First-principles data

BaAl2Te2Se2(001) slab (space group Cccm, No. 66) | r²SCAN+rVV10 | surface energy per unit area 0.45 J m-2
BaAu2Zn3(100) slab (space group C2/m, No. 12) | DFT (r2SCAN) | surface energy per unit area 0.68 J m-2
Be8Sn8SbAs12P3(22-3) slab (space group C2, No. 5) | DFT (r2SCAN) (remark: may be polar) | surface energy per unit area 0.86 J m-2
DyMnOs (space group Cmcm), (010) surface | DFT (r2SCAN) | surface energy per unit area 1.67 J m-2
Hf2Ni3Si (space group P63/mmc), (0001) surface, no spin | DFT (r2SCAN) | surface energy per unit area 2.21 J m-2
Ca2InTaO6(111) slab (space group P21/c, No. 14) | DFT (r2SCAN) | surface energy per unit area 1.38 J m-2
SrMg6Al2 (space group R-3m), (01-15) surface | r²SCAN+rVV10 | surface energy per unit area 0.72 J m-2
KBa8Ag7Te8F8(101) slab (space group I-4m2, No. 119) | r²SCAN+rVV10 | surface energy per unit area 0.52 J m-2
Ca16TiSi7O32 (space group P1), (010) surface | DFT (r2SCAN) | surface energy per unit area 0.98 J m-2
Sc3TeS(101) slab (space group P21/m, No. 11) | DFT (r2SCAN) | surface energy per unit area 0.87 J m-2
double perovskite strontium nickel tungstate(101) slab (space group I4/m, No. 87) | r²SCAN+U+rVV10 (remark: may be polar) | surface energy per unit area 2.05 J m-2
KInSb4(103) slab (space group Pnma, No. 62) | r²SCAN+rVV10 | surface energy per unit area 0.55 J m-2